First-principles data

compound  space group  functional  formation energy per atom [eV/atom]  experimental value
W3Te2S4  C2  r²SCAN+rVV10  -0.62  -
RhInSn  Fmmm  r2SCAN  -0.39  -
Cu2NiFeS4  P-42m  r2SCAN  -0.45  -
KBa7Sc4Nb4O24  P-43m  r2SCAN  -3.31  -
Mo2ReIr2B3  P3m1  r2SCAN  -0.09  -
LS2  Pbcm  r2SCAN  -2.83  Li2Si2O5 (Ccc2): formation enthalpy -602.5 kcal/mol, or -2.903 eV/atom (298 K, crystalline, from the elements)
In2AlAs3  Cc  r²SCAN+rVV10  -0.44  -
AlSiO3  P-31m  r2SCAN  -2.94  -
K5Tl(CN2)3  P1  r2SCAN  -0.47  -
BiGeBO5  P3_1  r2SCAN  -1.89  -
Sr7Mg5Cd12As16  P-3m1  r²SCAN+rVV10  -0.81  -
LaAlBr6  P4_122  r2SCAN  -1.75  -
TiSiS  P4/nmm  r²SCAN+rVV10  -1.11  -
Cu3MoAsSe3  Imm2  r2SCAN  -0.31  -
PdPtIn2  Cmcm  r2SCAN  -0.54  -
Sr6Pb12(OH)4S15Br2  Cm  vdW-DF3-opt2  -1.25  -
Sc4TeS2  Cmcm  r2SCAN  -1.59  -
Cd2ScTaO6  P-31c  HSEsol  -2.45  -
LaC6N9  Cmcm  r2SCAN  -0.04  -
PdGeTe3  R-3m  r²SCAN+rVV10  -0.23  -
Mg13NbV6F40  Pmmm  r²SCAN+U  -3.50  -
MgZrRu2  Fm-3m  r2SCAN  -0.32  -
YSc3Hf5Ge8Se24  Cm  r2SCAN  -1.11  -
Zn4Ta2O9  P-3c1  HSEsol  -2.23  -
NbMn  Pm-3m  r2SCAN  0.03  -
Sc6InHf2As3S9  P-3m1  r2SCAN  -1.75  -
Zn4Be3Si3O13  P-43n  r2SCAN  -2.53  -
PbMg4Zn14Sn3Te2O32  C2  HSE06  -1.64  -
Gd8AgGa7O24  P-1  HSE06  -2.60  -
TiVSbO6  P-42_1m  r²SCAN+U  -2.49  -
Tl2TiO5  Pnma  HSE06  -1.50  -
Ni6WO9  R-3  r²SCAN+U  -1.40  -